Computed values

indium gallium aluminum phosphide (InGa₄AlP₆) in Pmm2, No. 25 / HSE06 hybrid DFT / strong-absorption onset (α = 10 μm⁻¹): 3.330 eV / reflectivity R(λ = 589 nm): 25.81 % / n(589 nm): 3.065 / extinction coefficient k at 589 nm: 0.000 / n(193 nm): 1.946 / extinction coefficient k at 193 nm: 2.795
AlYO₂S in P4mm, No. 99, -3.6% biaxial strain in the (001) plane, other dimensions held / GGA-PBEsol / strong-absorption onset (α = 10 μm⁻¹): 4.305 eV / reflectivity R(λ = 589 nm): 16.21 % / n(589 nm): 2.348 / extinction coefficient k at 589 nm: 0.000 / n(193 nm): 2.538 / extinction coefficient k at 193 nm: 1.138
indium gallium aluminum antimonide (InGa₄AlSb₆) in Pmm2, No. 25 / GGA-PBEsol / strong-absorption onset (α = 10 μm⁻¹): 1.344 eV / reflectivity R(λ = 589 nm): 44.91 % / n(589 nm): 4.268 / extinction coefficient k at 589 nm: 1.800 / n(193 nm): 0.700 / extinction coefficient k at 193 nm: 2.153
VAsO₅ in P4/nmm, No. 129 / HSE06+D3 / strong-absorption onset (α = 10 μm⁻¹): 4.394 eV / reflectivity R(λ = 589 nm): 11.00 % / n(589 nm): 1.992 / extinction coefficient k at 589 nm: 0.000 / n(193 nm): 2.123 / extinction coefficient k at 193 nm: 0.407
barium zinc selenide (Ba₃ZnSe₄) in R3̄c, No. 167, +1.6% uniaxial strain along [0001] / GGA-PBEsol / strong-absorption onset (α = 10 μm⁻¹): 2.854 eV / reflectivity R(λ = 589 nm): 23.92 % / n(589 nm): 2.913 / extinction coefficient k at 589 nm: 0.061 / n(193 nm): 1.542 / extinction coefficient k at 193 nm: 2.127
Na2LiAg3C6 in R32 / GGA-PBEsol (remark: doubtful: two programs disagree under PBEsol) / strong-absorption onset (α = 10 μm⁻¹): 2.771 eV / reflectivity R(λ = 589 nm): 15.54 % / n(589 nm): 2.301 / extinction coefficient k at 589 nm: 0.000
Bi₂O₂Se in I4/mmm, No. 139 / HSE06 hybrid DFT / strong-absorption onset (α = 10 μm⁻¹): 2.318 eV / reflectivity R(λ = 589 nm): 37.28 % / n(589 nm): 4.135 / extinction coefficient k at 589 nm: 0.034 / n(193 nm): 1.564 / extinction coefficient k at 193 nm: 2.651
Li₄K₂SbAs in Pmm2, No. 25, +2.25% biaxial strain in the (001) plane / DD-r2SCANH / strong-absorption onset (α = 10 μm⁻¹): 3.008 eV / reflectivity R(λ = 589 nm): 20.31 % / n(589 nm): 2.639 / extinction coefficient k at 589 nm: 0.052 / n(193 nm): 0.990 / extinction coefficient k at 193 nm: 1.830
Bi₂Ba₅OSe in P4/mmm, No. 123 / DFT-LDA / strong-absorption onset (α = 10 μm⁻¹): 1.319 eV / reflectivity R(λ = 589 nm): 31.54 % / n(589 nm): 2.991 / extinction coefficient k at 589 nm: 1.244 / n(193 nm): 0.952 / extinction coefficient k at 193 nm: 1.590
ZnTe in P42/mnm, +1.5% shear strain between [110] and [001] / HSE06 hybrid DFT / strong-absorption onset (α = 10 μm⁻¹): 3.379 eV / reflectivity R(λ = 589 nm): 22.64 % / n(589 nm): 2.816 / extinction coefficient k at 589 nm: 0.002 / n(193 nm): 2.176 / extinction coefficient k at 193 nm: 2.264; vs experimental value: ZnTe (F-43m): refractive index 3.1 (300 K, near the band gap, on its long-wavelength side)
SnPb₄S₃Se₂ in I4/mmm, No. 139 / r2SCAN meta-GGA / strong-absorption onset (α = 10 μm⁻¹): 1.564 eV / reflectivity R(λ = 589 nm): 46.75 % / n(589 nm): 4.887 / extinction coefficient k at 589 nm: 1.433 / n(193 nm): 0.863 / extinction coefficient k at 193 nm: 1.646
Al₂B₆N₅P₃ in P3m1, No. 156, +2% uniaxial strain along [1-100] / r2SCAN meta-GGA / strong-absorption onset (α = 10 μm⁻¹): 3.676 eV / reflectivity R(λ = 589 nm): 21.51 % / n(589 nm): 2.730 / extinction coefficient k at 589 nm: 0.026 / n(193 nm): 3.092 / extinction coefficient k at 193 nm: 1.436